Calculated properties

Crystal, Space group, System, Functional, Remark, Result, experiment
L11 NiCu, -, "(112̄0) slab, film 7.4 angstroms in thickness", GGA-PBEsol, -, surface formation energy 2.37 J m⁻², -
MoFeAl, I4mm, -, EAM (force field), without LO-TO splitting, highest Γ-point phonon frequency 275 cm-1, -
monoclinic HfSSe, "C2/m, #12", "isolated sheet, number of layers: 2", r²SCAN+D3(BJ), -, mean nearest-neighbour (NN) spacing 2.577 angstrom; vertical distance between the top and bottom atoms 9.321 angstrom; average spacing between adjacent layers 6.117 angstrom, -
AgP2, P21/c, "(001) surface, 7.1 Å film", GGA-PBEsol, -, surface formation energy 1.12 J m⁻², -
fcc copper, -, "(1 1 1) slab, film 4.1 angstroms in thickness", BLYP, -, computed VBM–CBM gap 0.00 eV, "bulk Cu (Fm-3m): band gap 0 eV (a metal, no gap)"
BiSbSe₂Te, -, "chlorine dopant on a selenium site (next to 1 Bi and 2 Sb) in a sheet, substitution level 1/8", PBE+D3, "doubtful: the moment doesn't fit the electron count, so bands are partly filled on this k-mesh", computed largest energy gap near the Fermi level 0.786 eV; computed electronic gap between occupied and empty levels 0.000 eV, -
trigonal hafnium tin sulfide (HfSnS₄), "P3m1, #156", -, PBEsol0, -, computed largest energy gap near the Fermi level 2.515 eV; computed electronic gap between occupied and empty levels 2.515 eV, -
IrPtSi2, P21/m, "(010) surface, 5.4 Å film", r²SCAN, doubtful: it includes the strain energy of another functional's geometry, surface formation energy 1.98 J m⁻², -